DFT results

With LDA, we obtain for Ca and Ti co-doped wurtzite AlN (8.33% and 8.33% of cation sites, respectively) ((0001) film, -2% biaxial strain, one Al₄₀Ca₄Ti₄N₄₈ SQS) (remark: the same calculation in r2SCAN+rVV10 missed its lab check) an electromechanical coupling factor kt² of 5.4 %. With r²SCAN, we obtain for vacancy-assisted Au migration in Al₃Ti (I4/mmm, tetragonal) (replacing aluminum, with an aluminum-site vacancy as its partner) (remark: not checked against measurements; the host rearranges differently round the pair and the lone vacancy) a solute–vacancy binding energy (positive = attractive) of 0.42 eV. With PBE0-D3(BJ)//ωB97X-D3(BJ), we obtain for cleavage of the Ti(SiCl₃)Cl₂–Cl bond in gas-phase Ti(SiCl₃)Cl₃ (remark: not checked against measurements) a BDE at 0 K of 3.69 eV. With r²SCAN, we obtain for shear displacement of 1/6[112̄] across the (111) slip plane in InAs (F4̄3m, cubic) (glide-set plane, n-type with a carrier density of 2×10²⁰ cm^-3) (remark: not checked against measurements) an unstable stacking fault energy γ_usf with relaxation only normal to the slip plane of 1043 mJ/m², a position of the unstable stacking fault as a fraction of the slip vector (normal relaxation only) of 0.5, a theoretical shear strength from the maximum slope of the γ-surface slip path, with relaxation only perpendicular to the slip plane of 13.55 GPa and a generalized stacking fault energy (GSFE) at the end of the slip path, relaxed only normal to the fault plane of 32.8 mJ/m². With r²SCAN, we obtain for the N_{O}–V_{O} pair in monoclinic HfO₂ (P2₁/c, monoclinic) (q = +1, 3-fold and 4-fold coordinated O sites, host O–Hf bond lengths 2.04–2.14 Å and 2.14–2.25 Å, respectively) (remark: such values missed their lab check) an initial-state O 1s core-level shift ΔEB with respect to the perfect crystal for the atom at 2.6 Å from the defect centre of 0.08 eV, an initial-state O 1s core-level shift ΔEB with respect to the perfect crystal for the atom at 2.7 Å from the defect centre of 0.20 eV, an initial-state O 1s core-level shift ΔEB with respect to the perfect crystal for the atom at 2.8 Å from the defect centre of 0.09 eV, an initial-state ΔEB(O 1s), defective minus perfect crystal, for a single atom 2.9 Å from the defect centre (lower signed value of 2 site types there) of 0.42 eV, an initial-state O 1s core-level shift (CLS, binding-energy scale) from pristine bulk for one atom in the shell 2.9 Å from the defect center, higher in value of the shell's 2 site classes of 0.48 eV and an initial-state ΔEB(O 1s), defective minus perfect crystal, for a single atom 3.0 Å from the defect centre (lower signed value of 2 site types there) of 0.18 eV. With r2SCAN ΔSCF on r2SCAN+rVV10 geometries, we obtain for a C atom (bonded to H and 2 C; one of 3 alike) of intact adsorbed pyridine on bare Si0.5Ge0.5(100), with buckled dimers (p(2×2)) (coverage 0.82 per nm²) (remark: not checked against measurements; one random arrangement of the alloy) an initial-state part of the C 1s shift (relative to C bonded to H and 2 C in gaseous pyridine, 1.39 and 1.39 Å from its heavy neighbours) of 1.88 eV. Calculations on the first transition state in the aqueous cleavage of the Si-N bond of Si(CH3)(NH2)2-NHSiH3 (a cluster model of SiCN) by F⁻ (3 further explicit waters, etchant at 1 mol/L, associative path; at this point: Si-F forms) with ωB97M-V/SMD//B3LYP-D4 yield a bond order (Wiberg) of the Si–N linkage to the departing fragment of 0.76, an intrinsic atomic orbital (IAO) charge on the Si center of 1.67 e, an IAO-derived partial atomic charge on the N being displaced of -1.18 e and a WBI of the forming Si–F bond of 0.17. Calculations on PH₃ on bare θ-phase TaN(0001) terminating in Ta (molecular adsorbate, areal density 1.12 nm⁻²) with r2SCAN+rVV10 (remark: partly dissociated, with a bond stretched by over 18%; the surface is metastable, as it has a lower form; at best metastable, as a reacted form is lower in r2SCAN+rVV10) yield a deformation energy of the substrate of 0.11 eV, an E_def(adsorbate) of 1.62 eV, an adsorbate-slab interaction energy, excluding deformation energies of -4.58 eV, a nonlocal correlation contribution to the adsorption energy (dispersion) of -0.27 eV, a ΔZPE_ads of -0.03 eV and a maximum harmonic frequency of the adsorbate of 2403 cm-1. Calculations on a Hf atom (bonded to 5 O at 1.93 to 2.21 Å; 0.5 Å into the amorphous SiO2 from the SiO2/HfO2 interface nearest the channel's upper face) in a stack of Si(001) channel with Al-doped HfO₂/SiO₂ as gate dielectric with HSE06 ΔSCF (remark: atoms' shifts narrowly missed their lab check; one small model of the interface; a final state kept from drawing electrons into an empty level; the frozen core made Hf's shifts 21% too large in test molecules; includes this model's interface dipole) yield a Hf 4f binding energy shift relative to the average inside the amorphous HfO₂ of -0.56 eV. With r2SCAN+rVV10, we obtain for the ligand transfer F* + SiCl(CH3)3 → Cl* + SiF(CH3)3, which hands Cl to the added Al atom (originally bonded to 5 F) on defective α-AlF₃(011̄2) surface with one AlF₃ added as an ad-unit (periodic surface cell, 1.92 nm² in area) (remark: not checked against measurements) an adsorption energy of the unreacted molecule (negative = exothermic) of -1.15 eV, an energy of reaction between the separated reactants and the separated products of -0.08 eV, a final-state energy before desorption, relative to the separated reactants of -0.76 eV and a desorption energy of the gaseous reaction product of 0.68 eV. With r²SCAN, we obtain for the 38.2°[111] (0 1 1̄)/(5̄ 8 3̄) ATGB in fcc Cu an excess volume per unit interface area of 0.27 Å and a closest Cu-Cu approach of 2.31 Å. With DLPNO-CCSD(T)/CBS//B3LYP-D4 plus ωB97M-V/SMD solvation, we obtain for the aqueous cleavage of the Si-Si bond of SiH3-SiH3 (a cluster model of silicon) by water (helped by NH3) (associative pathway, 3 additional explicit waters, etchant concentration 1 mol/L) (remark: this method missed its lab check) a Gibbs free energy barrier at 25 °C (largest rise from the reactants or any preceding minimum) of 92.8 kJ mol⁻¹ and a log10 of the per-bond transition state theory rate in s⁻¹ at 25 °C in 1 M etchant of -3.5.